Computed values

## Hf4TiN4 (I4/m)
r2SCAN results
bulk modulus B0: 227 GPa

## Rb₂CaHgF₆ (No. 14)
r2SCAN results
electron self-trapping energy: 1.25 eV
electron polaron level below the CBM: 3.04 eV
energy gain from electron self-localization on a metal or metalloid atom: 1.25 eV